[r2SCAN+rVV10] a shorted capacitor of polar (Pca21) Hf0.5Zr0.5O2 (001) between Ir(111) electrodes, 8 cation planes thick, ordered alloy, fcc Ir strained to fit the film, abrupt single-domain model, polarization counted from cubic fluorite (remark: not checked against measurements; the electrode is strained by up to 6.7%): out-of-plane electric field in the film (negative if it opposes the polarization) = 2.6 MV/cm
[r2SCAN molecular dynamics] Si0.5Ge0.5(100)-(2×1) with one H per dimer atom and 4.9 Cl per nm² substituted for H, recoil ejection of GeCl from the surface, kick along the outward normal to the group GeCl as a whole, which has 2 Ge-Si and 1 Ge-Ge bonds to the surface and whose Ge lies 2.10 Å below the highest atom, 1.22 nm² cell at 0 K, one trajectory after a recoil of 7.221 eV: force pulling the GeCl back (at 185.59 fs) = 0.59 eV/Å
[HSE06 hybrid DFT] tetragonal rutile stannic oxide, substitutional Sb impurity at the Sn site neighboring a substitutional In impurity at the Sn site (Sb_Sn–In_Sn), charge +1, spin 1/2, about Cs symmetry, nucleus: In with 6 O at 2.10 to 2.28 Å, part of the defect, 2.28 Å from the atom with the most spin: quadrupole coupling eQVzz/h of ¹¹⁵In = 215 MHz, field-gradient asymmetry η = 0.14, net spin on the atom (in its Voronoi cell) = -0.004 electrons, net s spin on the atom (in its PAW sphere) = -0.002 electrons, net p spin on the atom (in its PAW sphere) = -0.004 electrons, net d spin on the atom (in its PAW sphere) = -0.001 electrons
[r2SCAN meta-GGA] wurtzite AlN [P63mc], C on N's site next to C on N's site, charge +3, Cs symmetry, local vibrational mode: the only one, mainly a stretch of C-C: harmonic wavenumber = 1425 cm-1, harmonic wavenumber (¹³C in place of ¹²C at both of the defect's C) = 1369 cm-1
[B3LYP-D4/C-PCM] first TS in the aqueous-phase, NH3-promoted hydrolysis of the Si-Ge bond of SiGe modeled as the cluster Si(OH)3-GeH3, 3 further explicit waters, etchant at 1 mol/L, associative path; at this point: Si-O forms: Si-Ge distance (bond to the leaving group) = 2.382 Å, magnitude of the imaginary frequency = 104 cm-1, Si-O distance (forming bond) = 2.222 Å, angle between the forming bond and the bond to the leaving group = 81 degrees
[PBEsol ΔSCF on r2SCAN+rVV10 geometries] clean (110)-oriented GaAs surface, C atom (bonded to 3 H and C; one of 2 alike) of intact adsorbed acetylacetone (enol), θ = 0.74 nm⁻² (remark: not checked against measurements): core-level C 1s binding-energy shift (relative to C bonded to 3 H and C in gaseous Hacac, a mean over 2 such atoms) = -0.69 eV
[ωB97M-V//ωB97X-D3(BJ)] gas-phase dissociative electron attachment e⁻ + ScCl2(NEt2) → ScCl(NEt2)⁻ (rearranged) + Cl (remark: not checked against measurements): thermochemical threshold energy at 0 K = 4.46 eV
[HSE06 hybrid DFT] alpha-quartz silicon dioxide [P3221], substitutional S impurity at the O site neighboring a substitutional C impurity at the Si site (S_O–C_Si), charge +1, spin 1/2, about C1 symmetry, nucleus: Si with 3 O at 1.61 Å and 1 S at 2.09 Å, 2.09 Å from the atom with the most spin (remark: the isotropic part lacks core polarization): principal ²⁹Si hyperfine value (smallest in size) = 26.8 MHz, principal ²⁹Si hyperfine value (middle in size) = 27.5 MHz, principal ²⁹Si hyperfine value (largest in size) = 28.3 MHz
[LAK on r2SCAN geometries] non-crystalline In–Ga–Zn oxide with [In]:[Ga]:[Zn] = 3:1:1, Ga atom (bonded to 4 O at 1.82 to 1.89 Å), defect-free quenched configuration #7 (remark: such values missed their lab check; a learned potential made the glass; the sign means little, as η is near 1): quadrupole coupling C_Q of ⁷¹Ga = -13.9 MHz
[r2SCAN meta-GGA] P on Mo's site in amorphous MoN, mean over sites (remark: a learned potential made the glass): Bader charge of P = 1.23 e, Bader volume of P = 10.4 Å³, magnetic moment of P = 0 μB, distance from P to its nearest atom = 1.69 Å
[HSE06-D3(BJ)//r2SCAN+rVV10] monolayer h-BN, etch step F2(g) → F (near the surface, with no covalent bond to it) + F (on 1 B) (F2 breaking its F-F bond), cell area 1.35 nm² (remark: not checked against measurements): energy of the same dissociation (from the separated reactants to its lowest product found, which may be bonded otherwise than in the equation) = -1.00 eV
[PBEsol on HSE06 geometries] theta-aluminum oxide, substitutional N impurity at the O site neighboring a substitutional Ga impurity at the Al site (N_O–Ga_Al), charge 0, spin 1/2, on the Al site with 4 O at a mean 1.77 Å and the O site with 3 Al at a mean 1.79 Å, about C1 symmetry, nucleus: Al with 5 O at 1.88 to 2.02 Å and 1 N at 1.90 Å, 1.9 Å from the atom with the most spin (remark: the isotropic part lacks core polarization): isotropic ²⁷Al hyperfine coupling a = -26.5 MHz, axial ²⁷Al hyperfine coupling b (A∥ = a + 2b) = 0.83 MHz
[r2SCAN+rVV10 on rev-vdW-DF2 geometries] bare tetragonal SrTiO3(001), TiO2-ended, ordered monolayer of the phosphonic acid C6H7O3P (R-PO(OH)2 → RPO3H* + H*, R = phenyl, H* on a surface anion), surface density 3.3 molecules per nm², 1 in each cell (remark: this kind of calculation missed its lab check; such changes were mostly too negative): change in work function on coating (the step in the vacuum level, with no band bending) = -1.05 eV
[HSE06//r2SCAN+rVV10] HCl/GeO2(110) (rutile, 8.4 molecules nm⁻² adsorbed on the clean surface), 1.07 nm² supercell (remark: sensitive to the slab's thickness): shift of the vacuum level from the unmodified surface (against the potential deep in the slab) = 0.36 eV
[ωB97X-D3(BJ)] the transition state of the gas-phase oxidative addition Ir(Me-amd)(CO)2 + CH3OH → IrH(Me-amd)(CH3O)(CO)2, singlet path; Me-amd: N,N'-dimethylacetamidinate: O-H distance (breaking bond) = 1.37 Å, O-H Mayer bond order (breaking bond) = 0.35, Ir-O distance (forming bond) = 2.15 Å, Ir-O Mayer bond order (forming bond) = 0.43, Ir-H distance (forming bond) = 1.65 Å, Ir-H Mayer bond order (forming bond) = 0.60
[RPBE//rev-vdW-DF2] dissociation of adsorbed SiHCl2 into adsorbed SiCl2 and H on Rh(100) (remark: the saddle is mainly another motion than the bond's breaking; the top lies below the separated reactants or products): activation barrier from the adsorbed reactant = -0.02 eV
[LAK on r2SCAN geometries] non-crystalline In–Ga–Zn oxide with [In]:[Ga]:[Zn] = 2:1:2, In atom (bonded to 5 O; 2.42 Å from the defect) at an O vacancy with one H 3.5 Å away (charge -1; as H on metal; the missing O was bonded to 1 In, 1 Ga and 1 Zn; the metals nearest to the vacant site are Zn at 1.7 Å, In at 1.9 Å, In at 2.4 Å, Zn at 3.3 Å and In at 3.4 Å) (remark: such values missed their lab check, which had only other elements; a learned potential made the glass; it may ionize in a larger cell; metals trap two of the electrons, and in HSE06 such forms are almost never as stable as charge +1): quadrupole coupling C_Q of ¹¹⁵In = 255 MHz
[r2SCAN meta-GGA] non-crystalline In–Ga–Zn oxide with [In]:[Ga]:[Zn] = 1:1:4, In atom (bonded to 4 O; 3.25 Å from the defect) at an O vacancy holding one H (charge -1; as H on metal; the missing O was bonded to 1 In, 1 Ga and 2 Zn; nearest metals Ga at 1.9 Å, Zn at 2.1 Å, In at 2.4 Å, Zn at 2.6 Å and In at 3.3 Å) (remark: such values missed their lab check, which had only other elements; a learned potential made the glass; it may ionize in a larger cell; metals trap two of the electrons, and in HSE06 such forms are almost never as stable as charge +1; the sign means little, as η is near 1): quadrupole coupling C_Q of ¹¹⁵In = 111 MHz, field-gradient asymmetry η = 0.92
[r2SCAN meta-GGA] a-In-Zn-O (cation ratio In:Zn = 2:1), O atom (bonded to 2 In and 2 Zn; 3.39 Å from the defect) at two interstitial H from a split H2 (charge 0; as one H on metal and a hydroxyl; the metals nearest to either H are Zn at 1.6 Å, Zn at 2.4 Å, In at 2.5 Å, Zn at 2.6 Å and In at 2.7 Å) (remark: such values missed their lab check; a learned potential made the glass): quadrupole coupling C_Q of ¹⁷O = -1.81 MHz, field-gradient asymmetry η = 0.47
[PBEsol ΔSCF on r2SCAN+rVV10 geometries] chlorinated rutile TiO2(110), with 2.6 terminal Cl and 2.6 bridging Cl per nm², surface Ti atom (bonded to 5 O, and to S of the adsorbate; 2.6 Å below the adsorbate-free surface's top heavy atom) beside intact adsorbed EtSH, θ = 0.87 nm⁻² (remark: its lab check passed, but had no case like this; its calibration, in a metal, may not carry over; less sure, as electrons probably drifted into a level that the hole pulls down; less sure for a transition metal in a compound): core-level Ti 2p3/2 binding energy (from the vacuum level of the adsorbate-free surface, calibrated to one measured line) = 463.68 eV
[r2SCAN+rVV10] hydroxylated monoclinic HfO2(-111) slab carrying 2.3 terminal OH groups, 2.3 bridging OH groups and 2.3 H2O molecules per square nanometer of surface, N atom (in C6H18N3Sn; bonded to 2 C and Sn; accepting an H bond from O) of the adsorbed product of the step O-H* + Sn(NMe2)4 → O-Sn(NMe2)3* + HNMe2, θ = 0.76 nm⁻² (remark: the product may have lower forms): shortest bond length N-C = 1.44 Å, longest bond length N-C = 1.46 Å, bond length N-Sn = 2.12 Å, hydrogen-bond length from H to its acceptor (accepted from O) = 1.69 Å, height above the adsorbate-free surface's top heavy atom = 1.2 Å
[r2SCAN meta-GGA] non-crystalline In–Ga–Zn oxide with [In]:[Ga]:[Zn] = 2:1:3, O atom (bonded to 3 In and 1 Zn; 2.85 Å from the defect) at an O vacancy holding one H (charge -1; as H on metal; the missing O was bonded to 2 In and 2 Zn; nearest metals In at 1.4 Å, In at 2.3 Å, Zn at 2.4 Å, Zn at 3.1 Å and Zn at 3.1 Å) (remark: such values missed their lab check; a learned potential made the glass; it may ionize in a larger cell; metals trap two of the electrons, and in HSE06 such forms are almost never as stable as charge +1): quadrupole coupling C_Q of ¹⁷O = 2.56 MHz, field-gradient asymmetry η = 0.79
[r2SCAN meta-GGA] amorphous In-Ga oxide (In:Ga = 1:5), O atom (bonded to 1 In and 2 Ga; 3.99 Å from the defect) at interstitial H (charge -1; as H on metal; nearest metals Ga at 1.6 Å, Ga at 1.9 Å, Ga at 2.6 Å, Ga at 2.9 Å and Ga at 3.0 Å) (remark: such values missed their lab check; a learned potential made the glass; usually not the lowest form at this charge): quadrupole coupling C_Q of ¹⁷O = 4.36 MHz, field-gradient asymmetry η = 0.56
[r2SCAN+rVV10] Ta(110) with a terrace F coverage of 7.3 nm⁻², etch step *TaF3 + *F → TaF4(g) (the Ta is an adatom, and takes F from the terrace), 1.23 nm² supercell (remark: not checked against measurements; the open-shell product is less sure): overall barrier (largest rise from any state to a later one, desorption included) = 2.81 eV
[CCSD(T)//ωB97X-D3(BJ)] gaseous InF3(CO), name: carbonyltrifluoroindium (remark: not checked against measurements): adiabatic electron affinity (the anion is in loosely held pieces) = 2.08 eV, anion vertical detachment energy (the anion is in loosely held pieces) = 3.68 eV
[r2SCAN meta-GGA] polar orthorhombic (Pca2_1) Hf0.5Zr0.5O2, La on 6.25% of cation sites, Ce on 3.12% of cation sites, compensating O vacancies on 1.56% of O sites, σ = 0, one Zr15Hf14La2CeO63 SQS supercell, coherent polarization reversal with polar/spacer layer exchange (remark: not checked against measurements): switching barrier = 44.2 meV per formula unit, energy of the reversed state relative to the start, with the dopants left in place = 15.5 meV per formula unit, spontaneous polarization (half the charge switched along c) = 43.0 μC/cm²
[HSE06 on r2SCAN geometries] a-Ga-Zn-O (cation ratio Ga:Zn = 1:1), O atom (bonded to 2 Ga and 1 Zn; 2.87 Å from the defect) at an O vacancy holding two H (charge 0; as two H on metals; the missing O was bonded to 2 Ga and 1 Zn; nearest metals Ga at 1.7 Å, Ga at 2.9 Å, Ga at 3.1 Å, Zn at 3.6 Å and Ga at 3.7 Å) (remark: such values missed their lab check; a learned potential made the glass; includes a lasting rearrangement of the glass; the sign means little, as η is near 1): quadrupole coupling C_Q of ¹⁷O = 4.18 MHz
[harmonic transition-state theory on r2SCAN+rVV10//rev-vdW-DF2] step Al(C2H5)3* + ZrCl4* → Al(C2H5)3Cl* + ZrCl3* on ZrAl3(110) (D0_23 structure, Al-terminated) (remark: the same calculation in rev-vdW-DF2 missed its lab check on barriers; further bonds break past the saddle): log10 of the forward rate constant in s⁻¹ (200 °C, per site at unit coverages) = -4.3, log10 of the forward rate constant in s⁻¹ (300 °C, per site at unit coverages) = -1.2, log10 of the forward rate constant in s⁻¹ (400 °C, per site at unit coverages) = 0.9, log10 of the backward rate constant in s⁻¹ (300 °C, per site at unit coverages) = 7.0
[HSE06 hybrid DFT] 2H-molybdenum diselenide [P63/mmc], substitutional I impurity at the Se site (I_Se) (remark: this method missed its lab check): highest stable charge = 1 e
[HSE06 hybrid DFT] diamond cubic silicon [Fd-3m], substitutional Pt neighboring substitutional As (Pt_Si–As_Si), net magnetization 1 μB (q = 0), 2 μB (q = -1) (remark: the spin is unsure): transition level above valence band (0/-1) = 1.01 eV, transition level below conduction band (0/-1) = 0.13 eV
[HSE06 at r2SCAN's lattice] ordered Hf0.5Zr0.5O2 [Pc], substitutional N impurity at the O site neighboring a substitutional Mg impurity at the Hf site (N_O–Mg_Hf), polar orthorhombic phase, Hf and Zr in alternate (001) planes, charge +3, at a 3-fold site of O, C1 symmetry, local vibrational mode: the 2nd highest of 3, an asymmetric O-N-O stretch (remark: its lab check passed, but had no case like this): harmonic wavenumber = 1386 cm-1
[CCSD(T)//ωB97X-D3(BJ)] electron-induced ion-pair dissociation of gaseous TaF5(OH2) into H2O⁺ and TaF5⁻ (remark: not checked against measurements): thermochemical threshold energy at 0 K = 12.29 eV